With r2SCAN, we obtain for heavily doped Ge (Fd-3m) with Zn substituting for 0.781% of the host atoms (3.4×10²⁰ cm⁻³) (periodic neutral impurities, r2SCAN lattice of the undoped host, spin-orbit coupling neglected, conduction band minimum taken at the L point) (remark: not checked against measurements) a Fermi level below the valence band edge (undoped host with as many holes in jellium) of 0.327 eV.

Calculations on a Cl atom (bonded to Sn; Cl-Sn 2.34 Å) of intact adsorbed SnCl4 on α-cristobalite SiO2 (101) with a trimethylsiloxy grafting density of 2.4 nm⁻² and a surface OH density of 2.4 nm⁻² (coverage = 0.61/nm2) with PBEsol ΔSCF on r²SCAN+rVV10 geometries (remark: not checked against measurements; one of several forms of this termination) yield a core-level Cl 2p3/2 binding-energy shift (relative to Cl bonded to Sn in gaseous SnCl4) of -2.23 eV.

Calculations on the reaction AsH3(g) → AsH2* + H* (dissociative adsorption; AsH2 goes to the Al atom and H to the As atom) at two bonded surface atoms (bare Al and bare As) on clean GaAs(110) (1.35 nm² cell) with rev-vdW-DF2//r²SCAN+rVV10 (remark: r2SCAN+rVV10 missed its lab check on barriers; a higher saddle may lie on the way) yield an activation barrier (from the adsorbed state) of 0.96 eV, a transition-state energy (relative to the separated reactants) of 0.32 eV and a reverse barrier of 0.56 eV.

Calculations on the reaction Ir(C2H4)2(Cp)* → Ir(cyclo[CCHCHCHCH])(C2H4)2* + H* on Ir(100) with rev-vdW-DF2 yield a C-H distance in the transition state (breaking bond) of 1.47 Å, a magnitude of the transition state's imaginary frequency (rigid slab) of 827 cm-1, a net Bader charge on the adsorbate in the transition state of -0.06 e and a zero-point correction to the forward barrier of -0.17 eV.

With ωB97M-V/C-PCM//B3LYP-D4, we obtain for HF2⁻ attack on a Si(OH)2F-OSiH3 cluster representing SiO2 with Si–O bond rupture in aqueous medium (6 additional explicit H₂O, etchant at 1 mol L⁻¹, associative reaction path) (remark: this method missed its lab check; the change with temperature is unreliable) a log10 of the Eyring rate per bond in s⁻¹ (80 °C, 1 mol/L of etchant) of 4.8.

Calculations on bond scission in CH2CHCH* giving C2H2* and CH2* on the Si-terminated (111) facet of NiSi2 bearing 15.6 Si adatoms per nm² (in-plane cell area 1.15 nm²) with rev-vdW-DF2 (remark: the barrier may be too high, as the path starts above the reactants' lowest state; the surface itself rearranges) yield a C-C distance in the transition state (breaking bond) of 2.32 Å, a magnitude of the transition state's imaginary frequency (rigid slab) of 314 cm-1, a net Bader charge on the adsorbate in the transition state of -2.20 e and a zero-point correction to the forward barrier of -0.12 eV.

Calculations on the reaction O-H* + Ti(NMe2)4 → O-Ti(NMe2)3* + HNMe2 (first ligand exchange) on hydroxylated rutile SnO2(110) with 4.7 terminal and 4.7 bridging OH groups per nm² (A = 1.29 nm² per surface cell) with r²SCAN+rVV10 (remark: not checked against measurements; charge probably enters the slab's conduction band, so it's sensitive to the k-mesh and method; sensitive to the slab's thickness) yield an adsorption energy before reaction (negative if bound) of -0.90 eV.

Calculations on the gas-phase oxidative-addition pathway from RhCl3 + PH3 to RhH(PH2)Cl3 with transition-state theory with Eckart tunneling on ωB97M-V//ωB97X-D3(BJ) (remark: this method missed its lab check on rates; a ground state's spin is unsure; spin-contaminated; a lower saddle may exist; overstated, as the saddle lies below the reactants; may be far slower at low pressure; the pair may be trapped as a complex) yield a log10 of the reaction probability per collision (100 °C, high-pressure limit) of -2.7, a log10 of the reaction probability per collision (200 °C, high-pressure limit) of -3.0, a log10 of the reaction probability per collision (300 °C, high-pressure limit) of -3.1 and a log10 of the reaction probability per collision (400 °C, high-pressure limit) of -3.2.

Calculations on the reaction SiH3N(CH3)2* → SiH2N(CH3)2* + H* on Si-terminated C54-TiSi2(111) precovered with 4.4 CH3CH(CH3)O per nm² (1.36 nm² cell) with harmonic transition-state theory on RPBE//rev-vdW-DF2 (remark: the surface itself rearranges; the layer rearranges into a lower form than its reference; an adsorbed state may be short-lived; it may split as it lands; the layer has a lower arrangement that the search missed; counts from the reactant's rearranged layer; the top may be too high, as its layer is in a higher form than the reactant's; the search may have missed a lower arrangement of the layer; may be too fast, as any rise to the separated fragments isn't counted; the reactant is unbound in this method, so this means little) yield a log10 of the forward rate constant in s⁻¹ (200 °C) of -20.5, a log10 of the forward rate constant in s⁻¹ (300 °C) of -15.0 and a log10 of the forward rate constant in s⁻¹ (400 °C) of -11.2.

Calculations on the etch step HF(g) → F (on 1 Hf) + H (on 1 O), with the surface's H-O formed, and O-H parted (HF splitting its H-F bond, starting over Hf and O) on hydroxylated monoclinic HfO2 (-111) surface with 2.3 terminal OH/nm² and 2.3 bridging OH/nm² (surface area of 1.31 nm² per cell) with ωB97M-V//r²SCAN+rVV10 (remark: not checked against measurements) yield a reaction energy (from the separated reactants to the product) of -1.69 eV.

Calculations on the aqueous conversion of [CeF4(OH)(H2O)2]⁻ (pentagonal bipyramidal, singlet) to [CeF4(OH)(H2O)]⁻ (octahedral, singlet) (water in the balanced reaction taken as liquid) with r²SCAN-D4/SMD//B3LYP-D4 with no outer waters (remark: not checked against measurements) yield a standard Gibbs energy change at 25 °C of -11.3 kJ/mol.

With r2SCAN, we obtain for an In atom (bonded to 6 O; 3.37 Å from the defect) at an O vacancy (charge +2; the missing O was bonded to 3 In; nearest metals In at 2.0 Å, In at 2.0 Å, In at 2.2 Å, In at 3.4 Å and In at 3.4 Å) in amorphous In-Zn oxide (In:Zn = 2:1) (remark: not checked against measurements; a learned potential made the glass; without the cell's charged background, about 0.2 eV higher per unit of positive charge; with the core hole its sign may differ) an initial-state In 1s binding-energy shift (relative to its element's mean in the defect-free film) of 0.07 eV and an initial-state In 1s binding-energy shift (relative to the same atom without the defect) of 0.14 eV.

With PBEsol on r²SCAN geometries, we obtain for an Ir_{N} center in Nb4N3 (I4/mmm) (most stable of the symmetry-inequivalent sites, chemical-potential limits from the pure elements or the onset of spontaneous vacancies, other compounds neglected) (remark: not checked against measurements) a solution energy (Nb-rich, Ir from bulk Ir) of 4.57 eV and a solution energy (N-rich, Ir from bulk Ir) of 7.28 eV.

With r²SCAN+rVV10, we obtain for Ca-substituted polar orthorhombic ZrO2 with Ca on 6.25% of cation sites and 3.12% of the O sites vacant to compensate it ((001) film, in-plane biaxial strain 0%, a single quasi-random Zr30Ca2O62 configuration, best (lowest) unconstrained path found for reversing P in 32 f.u.) (remark: not checked against measurements; the polar phase is strongly distorted) a switching barrier of 59.8 meV per formula unit.

Calculations on an O atom (bonded to 2 In and 1 Ga; 3.93 Å from the defect) at interstitial H (charge -1; as a hydroxyl; nearest metals Zn at 2.3 Å, In at 2.5 Å, Zn at 2.6 Å, In at 2.8 Å and In at 2.8 Å) in amorphous In-Ga-Zn oxide (In:Ga:Zn = 2:1:3) with HSE06 on r²SCAN geometries (remark: such values missed their lab check; a learned potential made the glass; it may ionize in a larger cell; metals trap two of the electrons, and in HSE06 such forms are almost never as stable as charge +1) yield a quadrupole coupling C_Q of ¹⁷O of 4.28 MHz.

Calculations on a Tc_{Zr} center in monoclinic zirconium oxide (P21/c) (charge -1, spin 1, about C1 symmetry, nucleus: O with 3 Zr at 2.09 to 2.16 Å, 2.71 Å from the atom with the most spin) with PBEsol on HSE06 geometries yield an isotropic ¹⁷O hyperfine coupling a of -13.5 MHz, an axial ¹⁷O hyperfine coupling b (A∥ = a + 2b) of -2.91 MHz, a quadrupole coupling eQVzz/h of ¹⁷O of 1.13 MHz and a net spin on the atom (in its Voronoi cell) of 0.048 electrons.

With rev-vdW-DF2, we obtain for the band of the bend of GeH bonded to three Si (2 modes per cell) at the reacting site before the step O-H* + SiMe3(NMe2) → O-SiMe3* + HNMe2 on Si0.5Ge0.5(100) surface with OH on the dimer Si and H on the dimer Ge, in a zigzag pattern along each row (in-plane cell area of 1.2 nm²) (remark: not checked against measurements; one random arrangement of the alloy) an infrared intensity (per cell, field normal to the surface) of 1.1 km/mol.

With r²SCAN ΔSCF on r²SCAN+rVV10 geometries, we obtain for an F atom (bonded to Ta; one of 3 alike) of intact adsorbed TaF5 on adsorbate-free Rh(111) (coverage = 1.01/nm2) (remark: not checked against measurements) a core-level F 1s binding-energy shift (relative to F bonded to Ta in gaseous TaF5, a mean over 5 such atoms, after adding the adsorbate-free surface's work function) of -3.58 eV, an initial-state part of the F 1s shift (relative to F bonded to Ta in gaseous TaF5, a mean over 5 such atoms, after adding the adsorbate-free surface's work function) of -0.96 eV and a final-state (screening) part of the F 1s shift (relative to F bonded to Ta in gaseous TaF5, a mean over 5 such atoms, after adding the adsorbate-free surface's work function) of -2.62 eV.

With r²SCAN+rVV10, we obtain for perovskite KTaO3 with 1 Ta replaced by Nb in a supercell of 8 formula units (SG R3m, σ_ij = 0, pseudocubic a ≤ b ≤ c) (remark: not checked against measurements) a lattice constant a of 3.984 Å, a lattice constant b of 3.984 Å, a lattice constant c of 3.984 Å, a volume per formula unit of 63.21 Å³ and a mean bond angle at the anions that join octahedra of 178.6 degrees.

With r²SCAN with half a core hole, we obtain for an O atom (of a hydroxyl; neighbours Zn at 2.01 Å (which has 4 O), In at 2.17 Å (5 O); H at 0.968 Å; 0.97 Å from the defect) at interstitial H (charge +1; as a hydroxyl; nearest metals Zn at 2.4 Å, In at 2.7 Å, In at 2.8 Å, In at 3.0 Å and In at 3.5 Å) in a-In-Zn-O (cation ratio In:Zn = 5:1) (remark: such values missed their lab check; a learned potential made the glass) a shift of the onset of the O K-edge absorption (relative to the same atom without the defect) of 2.39 eV and a shift of the centroid of the O K-edge absorption (relative to the same atom without the defect) of 1.24 eV.

Calculations on an O atom (bonded to 3 In; 3.23 Å from the defect) at interstitial H (charge +1; as a hydroxyl; nearest metals Ga at 2.4 Å, Zn at 2.5 Å, In at 2.6 Å, In at 3.1 Å and Zn at 3.1 Å) in melt-quenched amorphous InGaZnO4 (quench rate 3 K/ps) with HSE06 on r²SCAN geometries (remark: such values missed their lab check; a learned potential made the glass) yield a quadrupole coupling C_Q of ¹⁷O of 4.90 MHz.

With HSE06 on r²SCAN geometries, we obtain for an O atom (bonded to 1 In, 1 Ga and 1 Zn; 3.91 Å from the defect) at interstitial H (charge -1; as a hydroxyl; nearest metals Ga at 2.5 Å, In at 2.6 Å, Zn at 2.6 Å, Zn at 3.0 Å and In at 3.1 Å) in amorphous phase of In-Ga-Zn-O with 3:2:1 cation stoichiometry (remark: such values missed their lab check; a learned potential made the glass; it may ionize in a larger cell; metals trap two of the electrons, and in HSE06 such forms are almost never as stable as charge +1; includes a lasting rearrangement of the glass) a quadrupole coupling C_Q of ¹⁷O of 5.35 MHz.

Calculations on gaseous In2(C8H18As)2(Et)4 (C8H18As has SMILES CC(C)(C)[As-]C(C)(C)C) (from the crystal with space group P2/c, 2 formula units per primitive cell) with rev-vdW-DF2 yield a lowest harmonic wavenumber of 26 cm-1.

Calculations on the reaction Al-O + H2 → Al-H + H-O of one molecule with one Al-O bond in amorphous Al3O3N (at one 1.74 Å bond picked for a low transition state, with the attacked Al bonded to 3 O and 1 N, and the leaving O to 3 Al at angles of 117° and 126° to the bond) with transition-state theory on r²SCAN+rVV10 (remark: not checked against measurements; a learned potential made the glass; the attacked bond doesn't fully break; no tunnelling or back reaction) yield a log10 of the prefactor in s⁻¹ (including the zero-point term, 25 °C) of 13.3, a log10 of the prefactor in s⁻¹ (including the zero-point term, 400 °C) of 12.8 and a log10 of the prefactor in s⁻¹ (including the zero-point term, 900 °C) of 12.5.

With rev-vdW-DF2, we obtain for an ordered monolayer of the alcohol C4H10O (R-OH → RO* + H*, R = butyl, H* on a surface anion) on bare Ga2O3(010) in its β phase (2.91 molecules per square nanometre, with 2 in the computational cell) (remark: not checked against measurements; the uncoated surface has a lower, rebuilt form) a reaction energy per molecule (from the uncoated surface and the gas, negative if favourable) of -2.23 eV and a reaction energy per area (from the uncoated surface and the gas, negative if favourable) of -6.5 eV/nm².

Calculations on the decomposition SiI2OH* → SiI2* + OH* on MoSi2(110) (tetragonal, Mo/Si-terminated) with optB88-vdW//rev-vdW-DF2 (remark: the same calculation in rev-vdW-DF2 missed its lab check) yield an activation barrier from the adsorbed reactant of 1.05 eV.

With DD-PBE0 on HSE06 geometries, we obtain for Rh on Al's site in alpha-Al2O3 (R-3c) (charge -3, spin 1/2, about C1 symmetry, nucleus: Al with 3 O at 1.78 Å, 2.29 Å from the atom with the most spin) (remark: this charge is never the stable one; the isotropic part lacks core polarization) an isotropic ²⁷Al hyperfine coupling a of -63.5 MHz and an axial ²⁷Al hyperfine coupling b (A∥ = a + 2b) of -1.95 MHz.

With PBEsol, we obtain for indium(III) arsenide (F-43m) (under (110)[001] shear, all other stress components relaxed) (remark: the same calculation in r2SCAN missed its lab check) an ideal shear strength (first peak of the true stress) of 7.82 GPa.

Calculations on MoF6(ads) → MoF5(ads) + F(ads) on Mo3Si(110) (Si termination, Cl precoverage 7.4 nm⁻²) (in-plane cell area 1.35 nm²) with optB88-vdW//rev-vdW-DF2 (remark: the same calculation in rev-vdW-DF2 missed its lab check on clean surfaces' barriers; the layer rearranges into a higher form than its reference, and a lower one may exist; it binds differently on the clean surface) yield an energy of the transition state less that on the clean surface, both relative to the gas of 0.68 eV.

Calculations on a shorted capacitor of wurtzite GaN (0001) between NiO2-ended LaNiO3(001) electrodes (8 cation planes thick, cubic perovskite LaNiO3 strained to fit the film, single domain, planes counted from the interface that the polarization points away from) with r²SCAN+rVV10 (remark: not checked against measurements; an electrode reconstructed; an interface reacted) yield a mean cation Bader charge in cation plane 1 of 1.74 e, a mean cation Bader charge in cation plane 2 of 1.62 e, a mean cation Bader charge in cation plane 3 of 1.62 e, a mean cation Bader charge in cation plane 4 of 1.62 e, a mean cation Bader charge in cation plane 5 of 1.62 e and a mean cation Bader charge in cation plane 6 of 1.62 e.

With DD-PBE0, we obtain for F on O's site in amorphous In-Ga-Zn oxide (In:Ga:Zn = 5:1:3) (remark: a learned potential made the glass; not checked against measurements; the sites that gave a value needn't be typical) a standard deviation over sites of the reaction energy of filling the O vacancy (from ½F2, charge 0 when empty and +1 when filled, Fermi level at the conduction band minimum) of 0.45 eV and a standard deviation over sites of the reaction energy of filling the O vacancy (from ½F2, charge +2 when empty and +1 when filled, Fermi level at the conduction band minimum) of 0.36 eV.

With r²SCAN+rVV10 with HSE06 band edges + a polaron self-interaction correction, we obtain for As on Te's site in Mg3CdTe4 (P-43m) (an ordered alloy) (remark: this method missed its lab check on levels) a zero phonon line (electron capture at charge 0) of 1.89 eV, a relaxation energy (electron capture at charge 0) of 0.45 eV, a mean phonon energy (electron capture at charge 0) of 27 meV, a lower bound on the Huang Rhys factor (electron capture at charge 0) of 16.2, a classical barrier to nonradiative capture (electron capture at charge 0) of 1.17 eV and an emission width at 300 K (electron capture at charge 0) of 0.37 eV.